Computed values

| compound | case | method | remark | result |
|---|---|---|---|---|
| a free-standing (001) film of 6 cation layers cut from polar orthorhombic (Pca21) HfO2 | polar axis c, 1×2 cell, with 2 × (OH⁻ added on the positive face and H⁺ added on the negative face), doped with 1 La for Hf and 1 interstitial H per 52 Å² cell, dopants in the outermost cation layer at the polarization's negative face | PBEsol on r²SCAN+rVV10 geometries | not checked against measurements | solution energy (taking up hexagonal La2O3 and H2O and giving off monoclinic HfO2) -2.136 eV per La |
| unsupported 6-cation-layer Hf<sub>0.5</sub>Zr<sub>0.5</sub>O<sub>2</sub> (101) slab cleaved from the tetragonal P42/nmc phase | indexed on a 3.6 × 3.6 × 5.2 Å cell, Hf and Zr in alternate planes, bare, doped with 1 La for Hf and 1 interstitial H per 45 Å² cell, dopants in the second cation layer | LDA on r²SCAN+rVV10 geometries | not checked against measurements; the doped film is only metastable | solution energy (taking up hexagonal La2O3 and H2O and giving off monoclinic HfO2) -0.500 eV per La; change on doping in the vacuum-level step (face near the dopants minus far face) 0.02 eV |
| unsupported 6-cation-layer ZrO<sub>2</sub> (101) slab cleaved from the tetragonal P42/nmc phase | indexed on a 3.6 × 3.6 × 5.2 Å cell, bare, doped with 1 La for Zr and 1 interstitial H per 45 Å² cell, dopants in the second cation layer | PBEsol on r²SCAN+rVV10 geometries | not checked against measurements | solution energy (taking up hexagonal La2O3 and H2O and giving off monoclinic ZrO2) -0.245 eV per La; change on doping in the vacuum-level step (face near the dopants minus far face) 0.01 eV |